Calculated properties

Task: estimate the HSE06+D3 result for NO2 (space group P-1) (at 4 GPa).
Answer: calculated E_gap 3.92 eV

Task: estimate the N12-SX result for In4GaP4Sb (space group Imm2, no. 44) (under an applied pressure of 6 GPa).
Answer: calculated E_gap 1.37 eV

Task: estimate the GW (G0W0 from r2SCAN) result for SbSe2S3F (space group P1).
Answer: calculated E_gap 1.49 eV

Task: estimate the PBEsol result for In4PAsSb2 (space group R3m) (at 1.5 GPa).
Answer: calculated E_gap 0.00 eV

Task: estimate the PBEsol+DMFT result for NbZr3Ga2 (space group Fmm2, no. 42).
Answer: calculated E_gap 0.00 eV

Task: estimate the LDA result for Hf4PtPd (space group P4/mmm, no. 123) (uniaxially strained by +2.4% along [001]).
Answer: calculated E_gap 0.00 eV

Task: estimate the DD-r2SCANH result for lithium hafnium chloride (space group R-3, no. 148) (uniaxially strained by -3% along [11-20]).
Answer: calculated E_gap 7.27 eV

Q: What does PBEsol give for PtTiGa (space group P6_3/mmc, no. 194)?
A: The calculated E_gap is 0.00 eV.

Task: estimate the HSE06 result for AlGeSi6 (space group R3) (on the lattice of SnGeSi6).
Answer: calculated E_gap 0.00 eV

Q: What does r2SCAN give for TaRuRh2 (space group P4/mmm, no. 123)?
A: The calculated E_gap is 0.00 eV.

Q: What does PBEsol+DMFT give for SrCa2LaNi (space group P4/mmm, no. 123) (-1.5% biaxial strain parallel to (100))?
A: The calculated E_gap is 0.00 eV.

Task: estimate the r2SCAN result for L12 TaCo3 (-0.75% biaxial strain parallel to (001)).
Answer: calculated E_gap 0.00 eV

Task: estimate the LDA result for Y2RuAl (space group P4/mmm, no. 123).
Answer: calculated E_gap 0.00 eV

Q: What does HSE06 give for Cs2KSbF6 (space group Fm-3m)?
A: The calculated E_gap is 5.36 eV.

Task: estimate the HSE12s result for TiNbCu3Al (space group Amm2, no. 38) (in the TiNbRu3Al lattice).
Answer: calculated E_gap 0.00 eV

Q: What does DD-r2SCANH give for Sr2MnSnO6 (space group I4/m, no. 87) (+2.4% equibiaxial strain in (001), other strain components zero)?
A: The calculated E_gap is 1.76 eV.

Task: estimate the HISS result for NbRu2In (space group Fm-3m, no. 225) (remark: doubtful).
Answer: calculated E_gap 0.64 eV

Q: What does HSE06 give for TiCu3 (space group P63/mmc) (on the lattice of TiRh3)?
A: The calculated E_gap is 0.00 eV.

Q: What does LDA give for Zr2SSe2Te (space group Cm, no. 8) (uniaxially strained by -1% along [010])?
A: The calculated E_gap is 0.00 eV.

Task: estimate the r2SCAN result for CaGeTe2 (space group R-3m, no. 166) (under an applied pressure of 3 GPa).
Answer: calculated E_gap 1.64 eV

Q: What does SG4 give for KTlI2 (space group R3m, no. 160) (uniaxially strained by +3% along [11-20])?
A: The calculated E_gap is 2.70 eV.

Q: What does N12-SX give for Hf2SnSTe4Se (space group P1)?
A: The calculated E_gap is 0.00 eV.

Q: What does B3LYP give for GdTeF (space group P4/nmm, no. 129)?
A: The calculated E_gap is 1.36 eV.

Task: estimate the r2SCAN result for Pb6ZnSTe6 (space group R3m, no. 160) (remark: doubtful: the cells may differ in a second way, such as a distortion that only some of them made, so their differences needn't come from the stated change).
Answer: calculated E_gap 0.59 eV